First-principles data

Compound  Space group  Method  Volume [A^3/atom]
monoclinic LiAlF₄  C2/c, no. 15  HSE06  12